Computed values

Q: What does HSE06 hybrid DFT give for Au3Al2(100) surface (Pnma) (film thickness 6.0 Å)?
A: The electronic density of states near the Fermi level (within about 0.2 eV) is 0.339 states/eV per atom.

Task: estimate the DFT (PBEsol) result for substitutional Cl on the S site in manganese sulfide (I-4m2) (1 out of 16).
Answer: calculated widest gap in the density of states around EF 0.710 eV and calculated ε(lowest unoccupied) − ε(highest occupied) 0.000 eV

Task: estimate the r2SCAN0 result for substitutional S on the O site in K5PtAuO2 (P4/mmm) (doped with 25% sulfur) (remark: doubtful).
Answer: calculated widest gap in the density of states around EF 1.844 eV

Task: estimate the r2SCAN meta-GGA result for NaMgCuF6 (P312).
Answer: largest atomic spin magnetic moment 1.228 μB

Q: What does r2SCAN meta-GGA give for a neutral Ni vacancy in Nb3Ni (Pm-3n) (32 atoms per supercell)?
A: The electronic density of states near the Fermi level (within about 0.4 eV) is 1.096 states/eV per atom.

Task: estimate the HSE06 hybrid DFT result for CdHgAs4 (F222) (remark: doubtful: it includes the strain energy of another functional's geometry).
Answer: mixing energy relative to CdAs2 and HgAs2 in the I4122 structure 4.135 meV/atom

Task: estimate the N12 result for a neutral O vacancy (next to 2 Al) in LaAlGeO5 (C2/c) (32 atoms per supercell).
Answer: calculated widest gap in the density of states around EF 2.428 eV and calculated ε(lowest unoccupied) − ε(highest occupied) 0.735 eV

Task: estimate the r2SCAN meta-GGA result for a neutral Zn-on-Ca antisite in CaZnSi (P63/mmc) (24-atom cell) (remark: doubtful: the average over energy may be far from the value at the Fermi level itself, and can even change the other way).
Answer: electronic density of states near the Fermi level (within about 0.4 eV) 0.186 states/eV per atom

Q: What does HSE12s give for a 2D slab of CdSnSCl2 (Cmcm) (number of layers: 1)?
A: The calculated min. direct gap is 3.920 eV.

Q: What does DFT (PBEsol) give for Sc3Hf3Ti2N8 (R-3m)?
A: The electronic density of states near the Fermi level (within about 0.4 eV) is 0.312 states/eV per atom and the mixing energy relative to Sc3Hf5N8 and Sc3Ti5N8 in the R-3m structure is 25.38 meV/atom.

Q: What does DFT (PBEsol) give for Ba3Ni2O6 (I4/mmm)?
A: The net spin moment is 0.16 μB/atom.

Task: estimate the BLYP result for Ni3Sb2As2 (P21/c).
Answer: electronic density of states near the Fermi level (within about 0.4 eV) 0.522 states/eV per atom

Q: What does r2SCAN+rVV10 give for a neutral Cu interstitial defect in CaAgF3 (R3c) (vs. pure elements, 30 atoms/cell) (remark: doubtful: it includes the strain energy of another functional's geometry)?
A: The formation energy E_f is 2.35 eV.

Q: What does DFT (PBEsol) give for Y2Sc5N7 (C2/m)?
A: The VRH shear modulus G is 147.3 GPa, the modulus of elasticity (Hill average) is 353.0 GPa, the VRH Poisson's ratio is 0.198, the aggregate compressional wave velocity VP is 8.928 km/s, the transverse sound velocity vt of the polycrystalline aggregate is 5.478 km/s and the Debye temperature derived from elastic moduli is 784.2 K.

Q: What does DFT (PBEsol) give for a neutral In vacancy in Ag5InSn (C2/c) (28-atom cell, from the pure elements)?
A: The formation energy E_f is 1.13 eV.

Task: estimate the DFT (PBEsol) result for WNi3 (Pm-3n).
Answer: formation energy -0.09 eV atom⁻¹